Relaxed structures from a DFT study of interstitial Cl at the 1/2⟨110⟩ edge dislocation in Ag (Fm-3m)

They can include metastable forms and reference structures, such as a clean host or a free molecule. Learned potentials proposed many of the starting structures, and made any amorphous part.

The defect in the dipole's cell (Ag744Cl), relaxed in PBEsol with the first 502 atoms held:
745
Lattice="44.7243 0 0 0.0742 28.0606 2.4825 0 0 9.93" pbc="T T T"
Ag 2.851 1.278 0.74
Ag 17.828 1.309 0.727
Ag 5.831 1.37 0.713
Ag 8.823 1.406 0.7
Ag 11.834 1.407 0.698
Ag 14.84 1.382 0.706
Ag 21.371 8.113 0.733
Ag 38.652 0.923 0.821
Ag 41.619 1.02 0.801
Ag 44.594 1.149 0.772
Ag 2.205 8.219 0.763
Ag 18.615 8.267 0.823
Ag 4.942 8.344 0.886
Ag 15.89 8.344 0.969
Ag 7.666 8.354 1.034
Ag 10.408 8.318 1.119
Ag 13.159 8.323 1.093
Ag 7.291 3.689 1.427
Ag 10.323 3.689 1.405
Ag 13.361 3.683 1.412
Ag 16.388 3.652 1.448
Ag 22.384 3.413 1.539
Ag 1.283 3.509 1.516
Ag 19.396 3.549 1.497
Ag 4.277 3.631 1.471
Ag 28.517 10.221 1.529
Ag 31.339 10.193 1.513
Ag 34.165 10.188 1.512
Ag 36.99 10.206 1.524
Ag 39.812 10.262 1.542
Ag 37.128 3.201 1.586
Ag 40.073 3.27 1.574
Ag 43.03 3.377 1.551
Ag 25.702 10.288 1.553
Ag 22.903 10.407 1.585
Ag 42.62 10.367 1.566
Ag 0.684 10.513 1.605
Ag 20.121 10.562 1.635
Ag 3.462 10.659 1.667
Ag 6.243 10.733 1.748
Ag 17.342 10.686 1.708
Ag 42.49 17.479 1.653
Ag 0.55 17.631 1.697
Ag 3.353 17.748 1.724
Ag 6.171 17.817 1.743
Ag 14.646 17.824 1.748
Ag 17.464 17.769 1.726
Ag 9.02 10.729 1.817
Ag 11.79 10.718 1.832
Ag 14.562 10.723 1.789
Ag 8.997 17.844 1.758
Ag 11.822 17.844 1.761
Ag 8.808 5.973 2.09
Ag 11.844 5.965 2.076
Ag 14.892 5.957 2.115
Ag 17.975 5.896 2.209
Ag 5.738 5.956 2.161
Ag 41.464 5.625 2.344
Ag 23.972 5.651 2.331
Ag 44.409 5.737 2.311
Ag 21.005 5.773 2.288
Ag 2.676 5.865 2.253
Ag 29.819 5.511 2.363
Ag 32.726 5.492 2.366
Ag 35.631 5.503 2.367
Ag 38.542 5.545 2.361
Ag 26.904 5.562 2.354
Ag 38.371 12.588 2.378
Ag 41.173 12.672 2.41
Ag 43.964 12.809 2.443
Ag 7.437 27.154 2.445
Ag 10.408 27.176 2.444
Ag 13.383 27.163 2.445
Ag 21.567 12.853 2.458
Ag 2.026 12.96 2.481
Ag 18.78 12.996 2.5
Ag 4.818 13.067 2.527
Ag 40.976 19.775 2.482
Ag 40.269 26.726 2.541
Ag 43.249 26.849 2.509
Ag 1.503 26.981 2.479
Ag 4.472 27.089 2.455
Ag 16.354 27.112 2.452
Ag 7.614 13.105 2.576
Ag 10.404 13.104 2.605
Ag 13.193 13.098 2.594
Ag 15.985 13.076 2.55
Ag 43.745 19.926 2.555
Ag 1.839 20.052 2.575
Ag 4.688 20.14 2.578
Ag 7.549 20.188 2.581
Ag 10.413 20.203 2.584
Ag 13.275 20.193 2.583
Ag 16.134 20.155 2.579
Ag 1.36 1.215 3.238
Ag 4.34 1.331 3.207
Ag 19.32 1.252 3.226
Ag 7.325 1.394 3.187
Ag 10.328 1.41 3.181
Ag 13.339 1.399 3.183
Ag 16.335 1.353 3.197
Ag 31.307 7.837 3.17
Ag 34.17 7.833 3.171
Ag 25.595 7.933 3.179
Ag 28.447 7.867 3.174
Ag 37.033 7.854 3.174
Ag 39.893 7.911 3.177
Ag 22.768 8.042 3.195
Ag 42.737 8.008 3.181
Ag 0.821 8.142 3.21
Ag 39.749 14.986 3.238
Ag 40.134 0.966 3.295
Ag 43.105 1.082 3.269
Ag 19.987 8.192 3.252
Ag 3.578 8.291 3.299
Ag 42.539 15.107 3.282
Ag 0.601 15.26 3.319
Ag 17.251 8.322 3.375
Ag 6.304 8.363 3.445
Ag 3.395 15.386 3.351
Ag 17.415 15.407 3.36
Ag 6.198 15.457 3.383
Ag 9.004 15.478 3.409
Ag 11.808 15.476 3.415
Ag 14.612 15.46 3.395
Ag 0.195 22.325 3.434
Ag 3.134 22.431 3.405
Ag 6.052 22.502 3.391
Ag 8.961 22.537 3.387
Ag 11.866 22.54 3.388
Ag 14.774 22.515 3.392
Ag 17.692 22.455 3.404
Ag 14.527 8.338 3.522
Ag 41.941 22.197 3.485
Ag 9.034 8.334 3.572
Ag 11.785 8.315 3.603
Ag 5.781 3.67 3.93
Ag 8.806 3.692 3.894
Ag 11.843 3.686 3.887
Ag 14.876 3.675 3.91
Ag 41.549 3.32 4.047
Ag 44.516 3.442 4.017
Ag 20.892 3.481 4.002
Ag 2.778 3.575 3.977
Ag 17.894 3.609 3.955
Ag 27.108 10.249 4.022
Ag 29.928 10.204 4.002
Ag 32.752 10.188 3.993
Ag 35.578 10.193 3.999
Ag 38.402 10.228 4.015
Ag 24.3 10.341 4.05
Ag 41.218 10.309 4.035
Ag 38.599 3.23 4.064
Ag 44.016 10.436 4.065
Ag 21.511 10.482 4.09
Ag 2.073 10.59 4.115
Ag 41.101 17.405 4.104
Ag 18.733 10.634 4.151
Ag 4.852 10.708 4.189
Ag 15.952 10.715 4.233
Ag 43.88 17.557 4.16
Ag 1.949 17.695 4.195
Ag 4.76 17.789 4.216
Ag 7.584 17.835 4.234
Ag 10.41 17.846 4.244
Ag 13.234 17.837 4.239
Ag 16.056 17.802 4.22
Ag 43.327 24.556 4.23
Ag 1.575 24.684 4.197
Ag 4.529 24.784 4.176
Ag 7.472 24.844 4.168
Ag 16.298 24.805 4.175
Ag 10.412 24.866 4.168
Ag 13.353 24.854 4.169
Ag 7.633 10.738 4.27
Ag 10.406 10.721 4.314
Ag 13.175 10.72 4.3
Ag 16.433 5.937 4.64
Ag 7.278 5.972 4.6
Ag 10.327 5.968 4.559
Ag 13.363 5.963 4.571
Ag 19.499 5.839 4.736
Ag 4.199 5.92 4.693
Ag 28.363 5.532 4.842
Ag 31.273 5.498 4.847
Ag 34.178 5.494 4.849
Ag 37.086 5.52 4.848
Ag 25.441 5.602 4.827
Ag 40.001 5.581 4.837
Ag 22.495 5.708 4.795
Ag 42.932 5.678 4.812
Ag 1.173 5.801 4.769
Ag 36.968 12.568 4.845
Ag 39.773 12.623 4.877
Ag 42.57 12.736 4.909
Ag 0.633 12.886 4.944
Ag 2.988 27.04 4.948
Ag 5.954 27.127 4.931
Ag 14.869 27.143 4.93
Ag 17.839 27.069 4.942
Ag 8.922 27.17 4.926
Ag 11.896 27.174 4.927
Ag 20.174 12.93 4.96
Ag 3.421 13.022 4.986
Ag 17.383 13.045 5.007
Ag 6.216 13.094 5.035
Ag 42.354 19.851 5.01
Ag 41.759 26.784 5.008
Ag 44.739 26.916 4.976
Ag 9.01 13.107 5.078
Ag 11.798 13.101 5.087
Ag 14.588 13.092 5.058
Ag 0.425 19.994 5.052
Ag 3.261 20.101 5.06
Ag 17.561 20.123 5.059
Ag 6.118 20.168 5.062
Ag 8.981 20.199 5.065
Ag 11.844 20.201 5.067
Ag 14.705 20.178 5.064
Ag 44.594 1.149 5.736
Ag 2.851 1.278 5.705
Ag 17.828 1.309 5.692
Ag 5.831 1.37 5.678
Ag 8.823 1.406 5.665
Ag 11.834 1.407 5.663
Ag 14.84 1.382 5.671
Ag 29.877 7.848 5.654
Ag 32.739 7.832 5.652
Ag 35.602 7.84 5.655
Ag 27.019 7.895 5.659
Ag 38.464 7.878 5.658
Ag 24.177 7.982 5.667
Ag 41.318 7.954 5.66
Ag 21.371 8.113 5.698
Ag 44.147 8.07 5.673
Ag 2.206 8.219 5.728
Ag 41.145 15.039 5.744
Ag 38.651 0.923 5.786
Ag 41.619 1.02 5.766
Ag 18.615 8.267 5.788
Ag 43.932 15.184 5.784
Ag 1.997 15.329 5.818
Ag 4.796 15.429 5.849
Ag 18.814 15.36 5.824
Ag 4.942 8.344 5.851
Ag 15.89 8.344 5.934
Ag 16.013 15.44 5.86
Ag 7.601 15.472 5.88
Ag 10.407 15.479 5.898
Ag 13.21 15.471 5.89
Ag 43.437 22.262 5.939
Ag 1.668 22.382 5.9
Ag 4.594 22.471 5.879
Ag 7.507 22.523 5.871
Ag 10.414 22.542 5.87
Ag 13.32 22.531 5.872
Ag 16.231 22.489 5.879
Ag 7.666 8.354 5.999
Ag 10.408 8.318 6.084
Ag 13.159 8.323 6.058
Ag 4.277 3.631 6.436
Ag 7.291 3.689 6.392
Ag 10.324 3.689 6.37
Ag 13.361 3.683 6.378
Ag 16.388 3.652 6.413
Ag 40.073 3.27 6.54
Ag 22.384 3.413 6.504
Ag 43.03 3.377 6.516
Ag 1.283 3.509 6.481
Ag 19.396 3.549 6.462
Ag 28.517 10.221 6.494
Ag 31.34 10.193 6.478
Ag 34.165 10.188 6.477
Ag 36.99 10.206 6.489
Ag 25.702 10.289 6.518
Ag 39.812 10.262 6.507
Ag 42.62 10.367 6.531
Ag 37.128 3.201 6.55
Ag 22.903 10.407 6.55
Ag 0.684 10.512 6.57
Ag 20.121 10.562 6.6
Ag 3.462 10.659 6.632
Ag 42.49 17.479 6.618
Ag 8.942 24.859 6.65
Ag 6.243 10.733 6.713
Ag 17.343 10.687 6.673
Ag 0.55 17.631 6.662
Ag 3.353 17.748 6.689
Ag 6.171 17.817 6.708
Ag 8.997 17.844 6.723
Ag 11.822 17.844 6.725
Ag 14.646 17.824 6.713
Ag 17.464 17.769 6.691
Ag 41.834 24.489 6.733
Ag 0.092 24.622 6.695
Ag 3.054 24.738 6.667
Ag 6.001 24.819 6.653
Ag 14.825 24.834 6.654
Ag 17.773 24.765 6.664
Ag 11.883 24.864 6.651
Ag 9.02 10.73 6.781
Ag 11.79 10.718 6.797
Ag 14.563 10.723 6.754
Ag 11.843 5.965 7.041
Ag 5.738 5.956 7.126
Ag 8.807 5.973 7.055
Ag 14.893 5.957 7.08
Ag 2.676 5.865 7.218
Ag 17.974 5.896 7.174
Ag 29.819 5.511 7.328
Ag 32.726 5.492 7.331
Ag 35.631 5.503 7.332
Ag 38.542 5.546 7.326
Ag 26.904 5.562 7.319
Ag 41.464 5.625 7.309
Ag 23.972 5.651 7.296
Ag 44.409 5.737 7.276
Ag 21.005 5.773 7.252
Ag 38.371 12.589 7.343
Ag 41.173 12.673 7.375
Ag 43.964 12.809 7.408
Ag 21.567 12.853 7.423
Ag 2.026 12.96 7.446
Ag 40.976 19.775 7.447
Ag 1.503 26.981 7.444
Ag 4.472 27.089 7.42
Ag 16.354 27.112 7.416
Ag 7.437 27.154 7.41
Ag 10.408 27.176 7.409
Ag 13.383 27.163 7.411
Ag 18.78 12.996 7.465
Ag 4.818 13.067 7.492
Ag 7.614 13.105 7.541
Ag 15.985 13.076 7.515
Ag 43.745 19.926 7.52
Ag 1.839 20.052 7.54
Ag 4.688 20.14 7.543
Ag 7.549 20.188 7.546
Ag 10.413 20.203 7.549
Ag 13.275 20.193 7.548
Ag 16.134 20.155 7.544
Ag 40.269 26.726 7.506
Ag 43.249 26.849 7.474
Ag 10.404 13.104 7.57
Ag 13.192 13.098 7.559
Ag 10.327 1.41 8.146
Ag 13.339 1.398 8.148
Ag 31.307 7.837 8.135
Ag 34.17 7.833 8.136
Ag 25.595 7.933 8.144
Ag 28.447 7.867 8.139
Ag 37.033 7.854 8.139
Ag 39.893 7.911 8.141
Ag 42.737 8.008 8.146
Ag 43.105 1.082 8.234
Ag 1.36 1.215 8.203
Ag 4.34 1.331 8.172
Ag 19.32 1.252 8.191
Ag 7.325 1.394 8.152
Ag 16.335 1.353 8.162
Ag 22.768 8.043 8.16
Ag 0.821 8.142 8.175
Ag 19.987 8.192 8.217
Ag 39.749 14.986 8.203
Ag 42.539 15.107 8.247
Ag 40.134 0.966 8.26
Ag 3.578 8.291 8.264
Ag 17.251 8.322 8.34
Ag 0.601 15.26 8.284
Ag 3.395 15.386 8.316
Ag 17.414 15.407 8.325
Ag 6.198 15.457 8.348
Ag 6.304 8.363 8.41
Ag 9.004 15.478 8.374
Ag 11.808 15.476 8.38
Ag 14.612 15.46 8.36
Ag 41.941 22.198 8.45
Ag 0.196 22.325 8.399
Ag 3.134 22.43 8.37
Ag 6.052 22.502 8.356
Ag 8.961 22.537 8.352
Ag 11.866 22.54 8.353
Ag 14.774 22.515 8.357
Ag 17.692 22.455 8.369
Ag 9.034 8.333 8.537
Ag 14.527 8.338 8.487
Ag 11.785 8.315 8.568
Ag 2.778 3.575 8.942
Ag 17.894 3.609 8.92
Ag 5.782 3.67 8.895
Ag 8.805 3.692 8.86
Ag 11.843 3.686 8.852
Ag 14.877 3.675 8.874
Ag 38.599 3.23 9.029
Ag 41.55 3.319 9.012
Ag 44.516 3.442 8.982
Ag 20.893 3.481 8.967
Ag 27.108 10.249 8.987
Ag 29.928 10.204 8.967
Ag 32.752 10.188 8.958
Ag 35.578 10.193 8.964
Ag 38.402 10.228 8.98
Ag 24.3 10.341 9.015
Ag 41.218 10.309 9
Ag 44.016 10.436 9.03
Ag 21.51 10.483 9.055
Ag 2.073 10.59 9.08
Ag 18.732 10.634 9.116
Ag 41.101 17.405 9.068
Ag 43.88 17.557 9.124
Ag 4.529 24.783 9.141
Ag 7.472 24.844 9.133
Ag 16.298 24.805 9.14
Ag 10.413 24.866 9.133
Ag 13.353 24.854 9.134
Ag 4.852 10.708 9.154
Ag 7.633 10.737 9.235
Ag 15.952 10.715 9.198
Ag 1.949 17.695 9.159
Ag 4.761 17.789 9.18
Ag 7.584 17.835 9.198
Ag 10.41 17.847 9.208
Ag 13.234 17.837 9.203
Ag 16.056 17.802 9.184
Ag 43.327 24.556 9.195
Ag 1.575 24.684 9.162
Ag 10.405 10.721 9.279
Ag 13.175 10.721 9.265
Ag 10.328 5.968 9.524
Ag 13.363 5.963 9.535
Ag 16.434 5.937 9.606
Ag 7.278 5.973 9.566
Ag 1.173 5.801 9.734
Ag 19.5 5.839 9.701
Ag 4.199 5.92 9.658
Ag 28.363 5.532 9.807
Ag 31.273 5.498 9.812
Ag 34.178 5.494 9.814
Ag 37.086 5.52 9.813
Ag 25.441 5.602 9.792
Ag 40.001 5.581 9.802
Ag 22.495 5.708 9.76
Ag 42.932 5.678 9.777
Ag 36.968 12.568 9.81
Ag 39.773 12.623 9.842
Ag 42.57 12.736 9.874
Ag 0.633 12.886 9.909
Ag 20.174 12.93 9.925
Ag 44.739 26.916 9.94
Ag 2.988 27.04 9.912
Ag 5.954 27.127 9.895
Ag 14.869 27.143 9.894
Ag 17.839 27.069 9.906
Ag 8.921 27.17 9.89
Ag 11.896 27.174 9.892
Ag 3.421 13.022 9.951
Ag 17.383 13.045 9.972
Ag 6.216 13.094 10
Ag 9.01 13.106 10.043
Ag 14.588 13.092 10.023
Ag 42.354 19.851 9.974
Ag 0.425 19.994 10.016
Ag 3.261 20.101 10.024
Ag 17.561 20.123 10.023
Ag 6.118 20.168 10.026
Ag 8.981 20.199 10.029
Ag 11.844 20.201 10.031
Ag 14.705 20.178 10.028
Ag 41.759 26.784 9.972
Ag 11.798 13.101 10.052
Ag 29.877 7.848 10.619
Ag 32.739 7.832 10.617
Ag 35.602 7.84 10.62
Ag 27.019 7.895 10.624
Ag 38.464 7.878 10.623
Ag 24.177 7.982 10.632
Ag 41.318 7.954 10.625
Ag 44.147 8.07 10.638
Ag 41.145 15.039 10.708
Ag 43.932 15.184 10.748
Ag 1.997 15.329 10.782
Ag 4.796 15.429 10.813
Ag 16.014 15.439 10.824
Ag 18.814 15.36 10.788
Ag 7.601 15.472 10.844
Ag 4.595 22.471 10.843
Ag 7.507 22.523 10.835
Ag 10.414 22.542 10.834
Ag 13.32 22.531 10.836
Ag 16.231 22.489 10.843
Ag 10.406 15.479 10.862
Ag 13.21 15.471 10.854
Ag 43.437 22.262 10.903
Ag 1.668 22.382 10.864
Ag 3.054 24.739 11.631
Ag 6.002 24.819 11.617
Ag 14.825 24.834 11.618
Ag 17.773 24.765 11.628
Ag 8.943 24.859 11.614
Ag 11.883 24.864 11.615
Ag 41.834 24.489 11.697
Ag 0.092 24.622 11.659
Ag 29.738 0.874 0.785
Ag 32.733 0.883 0.81
Ag 35.692 0.889 0.816
Ag 26.777 0.952 0.771
Ag 23.793 1.075 0.77
Ag 20.806 1.2 0.756
Ag 36.945 17.271 1.534
Ag 28.309 3.216 1.565
Ag 31.244 3.175 1.574
Ag 34.189 3.182 1.58
Ag 25.361 3.301 1.551
Ag 28.616 17.258 1.552
Ag 39.718 17.343 1.593
Ag 25.83 17.363 1.603
Ag 23.06 17.527 1.656
Ag 20.27 17.66 1.693
Cl 29.492 22.045 1.974
Ag 30.091 19.511 2.344
Ag 35.545 19.631 2.301
Ag 32.812 19.666 2.254
Ag 32.762 12.541 2.352
Ag 35.568 12.547 2.356
Ag 27.149 12.602 2.396
Ag 29.955 12.553 2.368
Ag 24.353 12.71 2.424
Ag 27.316 19.645 2.404
Ag 38.254 19.664 2.393
Ag 24.578 19.832 2.486
Ag 21.788 19.959 2.526
Ag 28.26 26.66 2.48
Ag 31.355 26.676 2.549
Ag 34.337 26.652 2.547
Ag 25.259 26.793 2.484
Ag 22.278 26.92 2.485
Ag 19.313 27.028 2.47
Ag 18.972 20.069 2.561
Ag 37.315 26.672 2.564
Ag 22.303 1.132 3.248
Ag 28.581 14.922 3.22
Ag 31.377 14.904 3.184
Ag 34.166 14.905 3.178
Ag 36.958 14.92 3.2
Ag 31.216 0.835 3.264
Ag 28.262 0.893 3.255
Ag 34.221 0.883 3.303
Ag 37.177 0.904 3.307
Ag 25.288 1.007 3.253
Ag 25.786 15.014 3.257
Ag 23 15.154 3.291
Ag 20.213 15.295 3.325
Ag 26.333 22.107 3.356
Ag 23.42 22.249 3.378
Ag 20.552 22.361 3.391
Ag 38.973 22.092 3.554
Ag 35.957 22.043 3.655
Ag 32.897 22.054 3.752
Ag 26.841 3.248 4.04
Ag 29.779 3.179 4.05
Ag 23.876 3.357 4.027
Ag 30.015 17.254 4.025
Ag 32.781 17.288 3.973
Ag 35.555 17.266 3.993
Ag 38.329 17.3 4.046
Ag 32.707 3.158 4.056
Ag 35.66 3.193 4.069
Ag 27.227 17.314 4.067
Ag 24.452 17.457 4.117
Ag 21.666 17.594 4.156
Ag 18.867 17.716 4.191
Ag 28.144 24.332 4.183
Ag 25.137 24.494 4.181
Ag 22.172 24.622 4.201
Ag 19.234 24.728 4.19
Ag 34.404 24.346 4.317
Ag 31.411 24.405 4.336
Ag 37.39 24.364 4.317
Ag 40.359 24.438 4.277
Ag 29.966 22.088 4.42
Ag 34.175 19.662 4.735
Ag 31.358 12.545 4.838
Ag 34.164 12.542 4.832
Ag 28.69 19.617 4.841
Ag 36.893 19.643 4.826
Ag 31.448 19.7 4.778
Ag 28.551 12.572 4.864
Ag 25.749 12.651 4.891
Ag 22.959 12.78 4.923
Ag 39.61 19.71 4.925
Ag 25.966 19.765 4.939
Ag 23.182 19.89 4.984
Ag 20.381 20.015 5.025
Ag 29.756 26.591 4.957
Ag 35.829 26.65 5.045
Ag 26.766 26.715 4.955
Ag 32.865 26.655 5.038
Ag 38.796 26.693 5.039
Ag 23.777 26.845 4.968
Ag 20.8 26.972 4.961
Ag 26.786 0.944 5.738
Ag 29.747 0.854 5.74
Ag 23.796 1.071 5.734
Ag 20.807 1.198 5.719
Ag 29.978 14.907 5.683
Ag 32.772 14.902 5.655
Ag 35.565 14.905 5.668
Ag 38.357 14.945 5.702
Ag 27.181 14.963 5.72
Ag 32.688 0.822 5.754
Ag 35.692 0.887 5.787
Ag 24.392 15.083 5.756
Ag 21.606 15.226 5.79
Ag 24.85 22.185 5.816
Ag 27.714 22.043 5.891
Ag 21.989 22.302 5.859
Ag 19.117 22.408 5.878
Ag 40.47 22.137 5.994
Ag 34.482 22.045 6.133
Ag 37.475 22.061 6.07
Ag 28.315 3.211 6.527
Ag 31.245 3.166 6.533
Ag 34.173 3.161 6.538
Ag 25.364 3.299 6.515
Ag 28.616 17.273 6.529
Ag 31.403 17.259 6.468
Ag 34.176 17.262 6.455
Ag 36.943 17.278 6.5
Ag 31.518 22.036 6.526
Ag 39.716 17.345 6.559
Ag 25.839 17.387 6.575
Ag 23.057 17.524 6.616
Ag 29.656 24.215 6.632
Ag 20.268 17.657 6.656
Ag 26.617 24.455 6.671
Ag 23.652 24.559 6.68
Ag 20.702 24.674 6.676
Ag 32.943 24.361 6.808
Ag 35.903 24.353 6.809
Ag 38.874 24.39 6.779
Ag 30.076 19.629 7.248
Ag 32.823 19.627 7.224
Ag 32.761 12.54 7.314
Ag 35.57 12.544 7.319
Ag 29.954 12.554 7.331
Ag 35.533 19.654 7.263
Ag 27.15 12.605 7.359
Ag 24.352 12.707 7.388
Ag 27.344 19.693 7.395
Ag 38.249 19.67 7.36
Ag 24.566 19.822 7.434
Ag 31.257 26.543 7.432
Ag 28.281 26.64 7.43
Ag 22.285 26.91 7.448
Ag 19.315 27.025 7.434
Ag 21.779 19.952 7.488
Ag 18.967 20.067 7.523
Ag 34.337 26.645 7.53
Ag 37.311 26.666 7.529
Ag 25.27 26.787 7.451
Ag 31.376 14.896 8.149
Ag 34.17 14.893 8.139
Ag 34.175 0.844 8.241
Ag 28.27 0.899 8.223
Ag 31.228 0.853 8.234
Ag 25.291 1.008 8.216
Ag 22.302 1.135 8.211
Ag 28.58 14.922 8.186
Ag 36.96 14.921 8.164
Ag 25.782 15.007 8.219
Ag 26.233 22.121 8.23
Ag 37.17 0.906 8.271
Ag 22.997 15.149 8.254
Ag 20.211 15.294 8.29
Ag 23.401 22.24 8.325
Ag 29.335 22.005 8.384
Ag 20.55 22.357 8.35
Ag 38.978 22.095 8.517
Ag 33.173 22.023 8.64
Ag 36.029 22.056 8.586
Ag 32.793 17.251 8.934
Ag 29.781 3.187 9.015
Ag 32.714 3.168 9.019
Ag 35.647 3.179 9.023
Ag 26.842 3.251 9.004
Ag 23.877 3.356 8.991
Ag 27.218 17.302 9.027
Ag 30.014 17.259 8.969
Ag 35.558 17.266 8.956
Ag 38.328 17.303 9.012
Ag 24.439 17.444 9.075
Ag 21.661 17.591 9.121
Ag 31.237 24.171 9.112
Ag 18.865 17.715 9.157
Ag 28.151 24.381 9.167
Ag 40.36 24.44 9.241
Ag 25.135 24.495 9.173
Ag 22.171 24.619 9.16
Ag 19.235 24.727 9.152
Ag 34.417 24.363 9.317
Ag 37.398 24.376 9.284
Ag 31.422 19.648 9.678
Ag 34.167 19.635 9.732
Ag 31.359 12.54 9.803
Ag 34.164 12.539 9.798
Ag 28.551 12.569 9.828
Ag 28.696 19.599 9.802
Ag 36.888 19.649 9.79
Ag 25.749 12.647 9.856
Ag 22.958 12.777 9.888
Ag 25.924 19.723 9.885
Ag 39.61 19.71 9.889
Ag 29.795 26.62 9.9
Ag 32.748 26.558 9.944
Ag 26.773 26.72 9.926
Ag 23.775 26.849 9.931
Ag 20.799 26.971 9.923
Ag 23.165 19.887 9.951
Ag 20.373 20.014 9.99
Ag 35.822 26.655 10.012
Ag 38.797 26.698 10.006
Ag 29.979 14.9 10.646
Ag 32.774 14.893 10.622
Ag 35.565 14.902 10.632
Ag 27.427 21.998 10.587
Ag 38.357 14.943 10.666
Ag 27.181 14.952 10.685
Ag 24.389 15.073 10.719
Ag 21.607 15.227 10.757
Ag 24.756 22.181 10.815
Ag 21.959 22.305 10.83
Ag 19.11 22.409 10.843
Ag 31.82 22.033 10.966
Ag 40.465 22.136 10.96
Ag 34.56 22.046 11.142
Ag 37.475 22.064 11.053
Ag 31.413 17.247 11.418
Ag 34.177 17.258 11.425
Ag 26.616 24.446 11.646
Ag 23.623 24.576 11.648
Ag 20.691 24.681 11.643
Ag 38.88 24.393 11.746
Ag 29.883 24.527 11.668
Ag 32.904 24.38 11.781
Ag 35.919 24.369 11.783
